Crystal	Space group	Case	Theory	Remark	Result
symmetric [12̄10] tilt GB on the (101̄1) plane in hcp Hf	-	-	GGA-PBEsol	the same calculation in r2SCAN missed its lab check; sensitive to the k-points	E_GB 0.165 J m⁻²
HfAl	Cmcm	randomly placed Hf vacancies, 6.2 per 100 lattice sites, or 12% of the Hf sites, atoms at rest, averaged over directions	r²SCAN + Kubo-Greenwood on PBEsol geometries	not checked against measurements	ρ_res 142 μΩ cm; specific residual resistivity of the defects ρ_0/c 23 μΩ cm per % of sites
F adsorbed on clean diamond C(100)-2×1 with unbuckled dimers, 4.0 atoms/nm²	-	removal of one surface atom as CF(g), 1.01 nm² supercell	rev-vdW-DF2//r²SCAN+rVV10	not checked against measurements; an upper bound; its electronic state is in doubt; r2SCAN+rVV10's magnetism here may be an artefact	energy of removal at the most favourable site found, using surface ligands where any are needed 8.53 eV
orthorhombic NiSi	Pnma	freestanding 0.67-nm-thick (010)-oriented thin film, thickness: 4 atomic layers, top-side adsorbate: ordered O at 3.5 atoms/nm², temperature: 300 K, transport direction: [100]	r2SCAN meta-GGA	not checked against measurements	ballistic electrical conductance per unit width with a rigid -0.2 eV shift of the Fermi level 3.17 G₀/nm; ballistic electrical conductance per unit width with a rigid -0.1 eV shift of the Fermi level 3.50 G₀/nm; ballistic electrical conductance per unit width with a rigid +0.1 eV shift of the Fermi level 3.30 G₀/nm; ballistic electrical conductance per unit width with a rigid +0.2 eV shift of the Fermi level 4.35 G₀/nm
SiH₃SiHSiH₃* → SiH₃SiH* + SiH₃* on Si-terminated IrSi(011) (lattice parameters b < a < c)	-	-	optB88-vdW//rev-vdW-DF2	not checked against measurements; an adsorbate has partly split	ΔE of reaction with adsorbates at infinite separation -0.69 eV
the aqueous cleavage of the In-O bond of InF2(H2O)-OIn(OH)2(H2O) (a cluster model of In2O3) by F⁻	-	3 further explicit waters, etchant at 1 mol/L, a path on which the metal first binds the new group	LC-ωPBE-D3(BJ)/SMD//B3LYP-D4	this method missed its lab check; includes the metal's uptake of water; the metal may hold too few waters; forms with a further bridge, which can be much lower, were left out	ΔG(separated reactants → reactant complex) at 25 °C -40.3 kJ mol⁻¹; Gibbs free energy change at 25 °C from the separated reactants to transition state 1 (In-F bond-forming step) -11.4 kJ mol⁻¹; ΔG(separated reactants → intermediate) at 25 °C, with the bond still intact and a new ligand other than water on the metal -61.4 kJ mol⁻¹; free energy of the second transition state (In–O bond breaking) relative to the isolated reactants at 25 °C -9.6 kJ mol⁻¹; relative Gibbs energy of the post-reaction complex (25 °C, separated reactants as zero) -13.1 kJ mol⁻¹
hexagonal La2O3	P-3m1	interstitial H next to interstitial O, charge 0, spin 1/2, about Cs symmetry, nucleus: La with 7 O at 2.29 to 2.96 Å and 1 H at 2.81 Å, 4.1 Å from the atom with the most spin	r²SCAN on HSE06 geometries	this charge is never the stable one	atomic spin population (Voronoi partitioning) 0.019 electrons
SiH₃(NiPr₂) on the bare surface of amorphous InGaZnO₄	-	coverage 0.86 × 10¹⁴ cm⁻², molecular state	rev-vdW-DF2//r²SCAN+rVV10	not checked against measurements; partly dissociated, with a bond stretched by over 18%; one small patch, and a learned potential made the glass; at best metastable, as a reacted form is lower in r2SCAN+rVV10; a bond of the surface opens	E_slab+ads − E_slab − E_ads,free -1.39 eV
gas-phase ion-pair formation e⁻ + dmap → (CH3)2NCH2CHCH3⁺ (rearranged) + O⁻ + e⁻	-	parent molecule: 1-dimethylamino-2-propoxyl radical	CCSD(T)//ωB97X-D3(BJ)	not checked against measurements	reaction threshold energy from thermochemistry at 0 K 7.34 eV
fluorite-type CoSi₂	-	-	r2SCAN meta-GGA	not checked against measurements	total Fermi surface area, summed over both spins 32.8 Å⁻²; mean Fermi velocity v_F 8.18 ×10⁵ m/s; g(E_F), electronic density of states per atom at the Fermi level 0.320 states/(eV atom)
a-Ga-Zn-O (cation ratio Ga:Zn = 1:5)	-	Zn atom (bonded to 5 O at 1.95 to 2.28 Å), quenched structure 1, no defects	r2SCAN meta-GGA	such values missed their lab check; a learned potential made the glass	QCC C_Q for Zn-67 -26.1 MHz; EFG asymmetry parameter η 0.75
monoclinic CuAl	C2/m	randomly distributed substitutional Al on Cu sites, c = 3.0/100 per lattice site, or 6% relative to Cu sites only	GGA-PBEsol	-	typical Cu–Cu nearest-neighbor distance 2.55 angstrom; typical d_NN(Cu→Al) 2.45 angstrom; typical Al–Al nearest-neighbor distance 2.84 angstrom
vitreous ZrO₂	-	reaction Zr-O + NH3 → Zr-NH2 + H-O of one molecule with one Zr-O bond, for one 2.03 Å Zr–O bond chosen for its low-energy transition state, attacked Zr coordinated by 7 O, leaving O by 3 Zr, Zr–O–Zr angles 106° and 110° to that bond	r²SCAN+rVV10	barely checked against measurements; a learned potential made the glass; other bonds change too; probably about 0.2 eV too low, to judge by coupled cluster on molecules; the search is unsure in glasses with a metal; the attacked bond doesn't fully break	energy of the transition state with respect to the separated reactants (free molecule and glass) 0.21 eV
hexagonal HfB₂	P6/mmm	glide on (011̄1) with slip vector 1/3[21̄1̄0], slip between atomic layers separated by 1.43 Å	r2SCAN meta-GGA	-	length of the slip vector, b 3.136 angstrom
O vacancy near the interface of amorphous HfO₂ on monolayer WS₂	-	distance to interface 1 = 3.2 Å, in a-HfO₂, Hf coordination number 3	HSE06+D3(BJ)	one site in one model; this method missed its lab check	one third of the trace of the 177Hf hyperfine tensor A, atom with the most spin, charge state +1 266.1 MHz
gaseous VCl3(OSiMe3)	-	-	PBE0-D3(BJ)	-	min. d(V-Cl) (central atom–ligand) 2.143 angstrom; d_max(V-Cl), center to ligand 2.161 angstrom; interatomic distance between the central vanadium atom and the oxygen atom of the ligand 1.695 angstrom; intrinsic atomic orbital charge on the central V 1.28 e; central-atom V charge from Bader charge analysis 1.98 e
orthorhombic PdSi	Pnma	Pd-site vacancy	r²SCAN + defect scattering theory	not checked against measurements	Tr(Δρ_0)/(3c) (c → 0) 18.1 μΩ cm per at.%; specific residual resistivity along the a axis (dilute limit) 16.0 μΩ cm per at.%; specific residual resistivity along the b axis (dilute limit) 16.4 μΩ cm per at.%; out-of-plane (c-axis) residual resistivity per at.%, dilute limit 21.9 μΩ cm per at.%
gas-phase reaction Ir(allyl)(CO)2 → Ir(allyl)(CO) + CO	-	-	CCSD(T)//PBE0-D3(BJ)	not checked against measurements	bond dissociation enthalpy (BDE) at 298 K 233.0 kJ mol⁻¹
polar orthorhombic (Pca21) ZrO₂ with Ti on 6.25% of the cation sites	-	biaxially strained (+1%) (001) film, one Zr₃₀Ti₂O₆₄ special quasi-random supercell, monodomain state, direction 1 the long axis and direction 3 the polar axis, with P measured from fluorite	GGA-PBEsol	not checked against measurements	stiffness coefficient C11 258 GPa; stiffness coefficient C22 345 GPa; stiffness coefficient C33 340 GPa; stiffness coefficient C23 104 GPa; stiffness coefficient C13 69 GPa; stiffness coefficient C12 82 GPa
wurtzite-type AlN with zinc substituted on 16.7% and titanium on 16.7% of the cation sites	-	(0001) film, -1% biaxial strain, one Al₃₂Zn₈Ti₈N₄₈ SQS, single-domain	r²SCAN+rVV10	-	clamped-ion piezoelectric coefficient e33 -0.77 C/m2; relaxed-ion minus clamped-ion piezoelectric constant e33 2.11 C/m2; clamped-ion elastic constant C33 441 GPa
wurtzite AlN with 6.25% B on the cation sublattice	-	fully relaxed, single Al₄₅B₃N₄₈ SQS	GGA-PBEsol	the same calculation in r2SCAN+rVV10 missed its lab check	thickness-extensional coupling factor squared, k_t² 6.7 %
Ti(NH)I₄/TiN(100) with mixed N/Ti termination	-	-	RPBE//rev-vdW-DF2	the same calculation in rev-vdW-DF2 missed its lab check	E_f (vs. Ti(s), HI(g), NH₃(g), H₂(g)) -5.77 eV
(0001) surface of β-Si₃N₄ covered by 6.0 NH₂ and 6.0 NH per nm²	-	reaction Hf-N-H* + SiH2Cl2 → Hf-N-SiH2Cl* + HCl (next cycle's ligand exchange; following N-H* + HfCl4 → N-HfCl3* + HCl and then N-HfCl3* + NH3 → N-HfCl2(NH2)* + HCl and then N-HfCl2(NH2)* + NH3 → N-HfCl(NH2)2* + HCl and then N-HfCl(NH2)2* + NH3 → N-Hf(NH2)3* + HCl; the grafted Hf is bonded to one N and two NH2 of the surface), 1.50 nm² supercell	r²SCAN+rVV10	this method missed its lab check on barriers; a barrierless path may exist; other bonds change too; the saddle covers only part of the step	activation energy with respect to the adsorbed reactant 0.76 eV; transition-state energy relative to the separated reactants -1.03 eV; reverse activation energy from the adsorbed products 0.15 eV; overall barrier height, largest energy difference between any state and a later, higher one, counting desorption 1.64 eV
an isolated pair of neutral Ca and Co atoms	-	lowest electronic state found	scalar-relativistic r²SCAN	-	E_HOMO at R = 1.1 Å -3.12 eV; E_HOMO at R = 1.2 Å -3.04 eV; E_HOMO at R = 1.3 Å -3.00 eV; E_HOMO at R = 1.4 Å -3.02 eV; E_HOMO at R = 1.5 Å -3.12 eV; E_HOMO at R = 1.6 Å -3.00 eV
cubic Ni	Fm3̄m	C diffusing interstitially, spin-polarized, FM order	PBEsol on rescaled RPBE geometries	the same calculation in RPBE missed its lab check on diffusivities	migration barrier for 3D diffusion without ZPE correction 1.79 eV; 3D diffusion barrier with RPBE zero-point correction 1.75 eV
near-interface O vacancy in SiO₂/GaN(11̄00)	-	0.7 Å from interface 2 in a-SiO₂, coordinated by 1 Ga and 1 Si	TASK	one site in one model; not converged with the cell's size; the same calculation in HSE06 missed its lab check	U_eff (q = +1) -0.48 eV
zinc-blende-type Ga₀.₇₅Sc₀.₂₅N alloyed with La at a cation fraction of 16.7%	-	fully relaxed, single Ga₂₈Sc₁₂La₈N₄₈ SQS	r²SCAN+rVV10	-	effective CN of N 3.6; mean bond distance of N to its bonded neighbours 2.022 angstrom
amorphous indium gallium zinc oxide with an atomic ratio of In:Ga:Zn = 5:1:6	-	H atom (neighbours Zn at 1.75 Å (which has 3 O), In at 1.89 Å (5 O); nearest O at 2.82 and 2.84 Å) at an O vacancy holding one H (charge +1; as H on metal; the missing O was bonded to 1 In, 1 Ga and 2 Zn; nearest metals Zn at 1.9 Å, In at 2.0 Å, Ga at 2.9 Å, Zn at 3.5 Å and Zn at 3.6 Å)	LAK on r²SCAN geometries	such values missed their lab check, which had only other elements; a learned potential made the glass; includes a lasting rearrangement of the glass	quadrupolar coupling C_Q(²H) 0.057 MHz; EFG asymmetry parameter η 0.27
amorphous SiO₂ surface bearing 4.1 OH groups per nm²	-	reaction Ru(cymene)(chd) → Ru(cymene)* + chd (with further changes of bonds; Ru(cymene)(chd) = (1,3-cyclohexadiene)(p-cymene)ruthenium), lateral cell area 1.45 nm², under 10 Pa of gas	transition-state theory on optB88-vdW//r²SCAN+rVV10	r2SCAN+rVV10 missed its lab check on sticking probabilities; a lower path may exist; one patch of a glass that a learned potential made; other bonds change too; the products lie above the transition state; the saddle may be that of another motion; the slab has a lower form; with estimated vibrations	k_B T² d ln k/dT for the reaction from the adsorbed state at 250 °C 1.61 eV; log10[k(250 °C)/s⁻¹] for the adsorbed precursor state reacting -3.4; log10 of the reaction probability at 250 °C -9.3
oxygen vacancy in amorphous mixed In–Ga oxide, metal ratio In:Ga = 1:1	-	N = 180 atoms, sample 1	HISS + transition-state theory with r²SCAN prefactors	a learned potential made the glass; not checked against measurements; the highest saddle's energy is only estimated	activation energy for defect diffusion (charge +2, 100–400 °C) 1.79 eV; log10 D_0 (cm²/s), q = +2, 100–400 °C -1.6
F-terminated wurtzite ZnO(101̄0) with 11.9 F/nm²	-	reaction Zn* + 2 F* + Al(CH3)3(g) → Zn vacancy + ZnF(CH3)(g) + AlF(CH3)2(g) at a top Zn atom (originally bonded to 4 F and 1 O), 1.34 nm² supercell	HSE06-D3(BJ)//r²SCAN+rVV10	r2SCAN+rVV10 missed its lab check on which materials etch; the surface is metastable, as it has a lower form	overall reaction energy per removed atom 1.10 eV
bond cleavage in CH₂C(CH)CH₂* yielding CH₂C(C)CH₂* + H* on ε-TaN(101̄1) terminated by N atoms	-	-	harmonic transition-state theory on optB88-vdW//rev-vdW-DF2	the same calculation in rev-vdW-DF2 missed its lab check on barriers	lg(k_fwd/s⁻¹) at 200 °C 5.8; lg(k_fwd/s⁻¹) at 300 °C 7.1; lg(k_fwd/s⁻¹) at 400 °C 8.0; log10 k_b (s⁻¹ per site, unit coverages) at 300 °C 3.8